Simulation summary

At the AM05 level, hexagonal SnAgSc [P-6m2, No. 187] shows a formation enthalpy of -0.5 eV per atom. According to DFT-r2SCAN, RbK₂TlBr₄ (rubidium potassium thallium bromide) [P2/m] (on the lattice of RbK2TlCl4) (remark: without LO-TO splitting) has a highest phonon wavenumber at q = 0 (without LO–TO splitting) of 166 cm^-1. According to DFT-HSE06, D022 AlNi<sub>3</sub> has a softest optical mode frequency at q = 0 (negative if unstable) of 189.3 cm^-1. According to rMS-RPBEl, tetragonal Au<sub>4</sub>KRbP<sub>2</sub> [I-4, No. 82] (remark: doubtful: it relaxed to a cell whose proportions differ from the given one's by over 8%) has a formation enthalpy of -0.4 eV per atom. According to TM, tetragonal CuIr<sub>2</sub>Hf [I4/mmm, No. 139] has a calculated bandgap energy of 0.0 eV. At the DFT-r2SCAN level, monoclinic Au<sub>4</sub>Sr<sub>3</sub>BaSb<sub>4</sub> [C2/m, No. 12] (remark: without LO-TO splitting) shows a highest phonon wavenumber at q = 0 (without LO–TO splitting) of 161 cm^-1. At the r2SCAN+rVV10+SOC level, tetragonal In<sub>2</sub>RhIr [P4/mmm, No. 123] shows a D(E) averaged from about 0.2 eV below to about 0.2 eV above E<sub>F</sub> of 0.410 states/eV per atom and a ⟨v<sub>F</sub>⟩ of 4.844 10⁵ m/s. According to vdW-DF2, tetragonal Bi<sub>2</sub>Au<sub>2</sub>O<sub>2</sub>SSe [P4mm, No. 99] has a formation enthalpy of -0.6 eV per atom.